Formula  Space group  System  Theory  Remark  Result
cubic diamond (C)  -  substitutional Tc impurity, charge +1, spin 1, about Td symmetry, nucleus: C with 3 C at 1.51 Å and 1 Tc at 1.84 Å, 1.84 Å from the atom with the most spin, mean of 4 alike  HSE06  -  ¹³C hyperfine tensor eigenvalue with the smallest absolute value -14.1 MHz; intermediate-magnitude principal value of the ¹³C hyperfine tensor -14.1 MHz; largest-magnitude principal value of the ¹³C hyperfine tensor -14.7 MHz; core polarisation term of the ¹³C isotropic HFCC 2.56 MHz
Si–Si bond scission by HF2⁻ in water for the silicon model cluster Si(OH)3–SiH2SiH3  -  extra explicit waters: 3, etchant: 1 M, mechanism: associative  ωB97M-V/SMD//B3LYP-D4  this method missed its lab check  electronic energy of the pre-reaction complex with respect to the separated reactants -58.5 kJ/mol; relative electronic energy of TS1 (Si–F bond forming, separated reactants = 0) -15.3 kJ/mol; Eel(adduct intermediate) − Eel(separated reactants) -41.5 kJ/mol; ZPE-uncorrected electronic energy of TS2 relative to separated reactants, Si-Si breaking plus H transfer -6.4 kJ/mol; ΔEel(separated reactants → product complex) -173.0 kJ/mol
the reaction SiHCl3* → SiHCl2* + Cl* on Ni-terminated δ-Ni2Si(100) (axes b < a < c) precovered with 22.9 Ni per nm²  -  1.05 nm² cell  rev-vdW-DF2  this method missed its lab check on clean surfaces' barriers; the saddle is mainly another motion than the bond's breaking; it binds differently on the clean surface  change in apparent activation energy relative to the clean surface, both measured from the gas phase 0.54 eV
Hf(NEtMe)4 adsorbed on bare rutile SnO2(110)  -  molecular adsorbate, areal density 0.58 nm⁻²  r2SCAN+rVV10  not checked against measurements; partly dissociated, with a bond stretched by over 18%; depends on the slab's thickness; at best metastable, as a reacted form is lower in r2SCAN+rVV10  adsorbate binding energy Eb (more negative = stronger binding) -4.03 eV
CH2C(CH2)N(ads) → CH2C(CH)N(ads) + H(ads) on NiSi(010) (Ni/Si termination, b < a < c)  -  -  rev-vdW-DF2  the surface itself rearranges  breaking C-H bond distance at the TS 2.02 Å; abs(ν_imag) at the TS, rigid slab 501 cm-1; Bader charge on the adsorbate in the transition state (net) -2.06 e; zero-point energy correction to the forward activation energy -0.16 eV
Si2Cl6 coadsorbed with a pre-existing C6H6 adlayer (1.7 per nm²) on Si-terminated C54-TiSi2(111)  -  in-plane cell area 1.82 nm²  RPBE//rev-vdW-DF2  the same calculation in rev-vdW-DF2 missed its lab check on clean surfaces  adsorption energy ΔE_ads (exothermic negative) 0.46 eV
bare Ir(111)  -  surface Ir atom (bonded to 9 Ir, and to Cl of the adsorbate; level with the adsorbate-free surface's top heavy atom; one of 5 alike) beside the adsorbed product of the step MoCl5 → MoCl4* + Cl*, coverage 0.98 per nm²  r2SCAN+rVV10  the product may have lower forms  shortest Ir-Ir bond distance 2.64 Å; longest Ir–Ir bond 2.78 Å; distance from surface Ir to the bonded Cl atom of the adsorbate 2.51 Å
amorphous indium-zinc oxide (1:1 In:Zn)  -  O atom (bonded to 3 In and 1 Zn at 2.00 to 2.31 Å), quenched sample no. 7, free of defects  r2SCAN with semicore states  such values missed their lab check; a learned potential made the glass  oxygen-17 quadrupolar coupling C_Q 2.80 MHz
amorphous GeSe  -  reaction Ge-Se + HF → Ge-F + H-Se of one molecule with one Ge-Se bond, at one 2.4 Å bond picked as typical, with the attacked Ge bonded to 2 Se and 2 Ge, and the leaving Se to 2 Ge at an angle of 96° to the bond  r2SCAN+rVV10  not checked against measurements; a learned potential made the glass  E(pre-reaction complex) − E(empty glass) − E(free molecule) -0.38 eV
amorphous In-Ga-Zn-O (In:Ga:Zn = 1:3:6)  -  Zn atom (bonded to 4 O; 2.54 Å from the defect) at interstitial H (charge -1; as H on metal; nearest metals In at 1.8 Å, Zn at 1.9 Å, Zn at 2.5 Å, Zn at 3.0 Å and Zn at 3.0 Å)  HSE06 on r2SCAN geometries  such values missed their lab check; a learned potential made the glass; usually not the lowest form at this charge  ⁶⁷Zn quadrupole coupling C_Q (eQV_zz/h) -19.9 MHz
the reaction Ni(acac)2* → Ni(CH3C(O)CC(CH3)O)(acac)* + H* on Al/Ni-terminated NiAl(110) precovered with 1.8 CH3CH(CH2)CH3 per nm²  -  1.64 nm² cell, acac: acetylacetonate  optB88-vdW//rev-vdW-DF2  the same calculation in rev-vdW-DF2 missed its lab check on clean surfaces' barriers  intrinsic activation energy of the surface step, from the adsorbed reactant 2.09 eV; change in apparent activation energy relative to the clean surface, both measured from the gas phase -0.24 eV
zinc-blende GaSb  F-43m  substitutional O on the Sb site, charge state -1, off-center O, free-carrier scattering neglected, defect concentration 1×10²⁰ cm⁻³  r2SCAN + T-matrix and Boltzmann transport  this method missed its lab check on dopants that give free carriers; the defect's scattering is probably a little low  average defect scattering rate of 0.5 THz phonons from the force-constant difference alone 0.40 ns⁻¹; average defect scattering rate of 1 THz phonons from the force-constant difference alone 12 ns⁻¹; average defect scattering rate of 1.5 THz phonons from the force-constant difference alone 74 ns⁻¹; average defect scattering rate of 2 THz phonons from the force-constant difference alone 110 ns⁻¹; average defect scattering rate of 3 THz phonons from the force-constant difference alone 84 ns⁻¹
V_Si near the Si3N4/Si(111) interface  -  0.7 Å from interface 1 into the Si, bonds to 1 N and 3 Si  r2SCAN  one site in one model; a nearby site is lower; a lower state of another sort isn't counted; the same calculation in HSE06 missed its lab check  defect effective U parameter centered on charge state -1 0.48 eV
amorphous In-Ga oxide (In:Ga = 1:1)  -  In atom (bonded to 5 O; to 6 O without the defect; 3.68 Å from the defect) at an O vacancy with one H 3.7 Å away (charge -1; as H on metal; the missing O was bonded to 1 In and 2 Ga; the metals nearest to the vacant site are In at 1.5 Å, In at 2.0 Å, In at 2.4 Å, In at 3.3 Å and Ga at 3.3 Å)  HSE06 on r2SCAN geometries  such values missed their lab check, which had only other elements; a learned potential made the glass; it may ionize in a larger cell; metals trap two of the electrons, and in HSE06 such forms are almost never as stable as charge +1  ¹¹⁵In C_Q 287 MHz
cuprite Cu2O  -  substitutional Cl on the O site, net magnetization 0 μB (q = +1), 1 μB (q = 0)  HISS  it has rearranged away from the named sites; one charge is never the lowest (negative U)  generalized coordinate change ΔQ, charge states +1/0 15.84 amu^½ Å; ΔR_max between charge states +1 and 0 1.10 Å
amorphous Ga-Zn oxide (Ga:Zn = 1:1)  -  Zn atom (bonded to 4 O; 2.87 Å from the defect) at an O vacancy holding one H (charge -1; as H on metal; the missing O was bonded to 2 Ga and 1 Zn; nearest metals Ga at 1.9 Å, Zn at 2.1 Å, Ga at 2.6 Å, Zn at 3.0 Å and Zn at 3.1 Å)  r2SCAN  such values missed their lab check; a learned potential made the glass; metals trap two of the electrons  ⁶⁷Zn quadrupole coupling C_Q (eQV_zz/h) -17.8 MHz; quadrupolar asymmetry parameter ηQ 0.60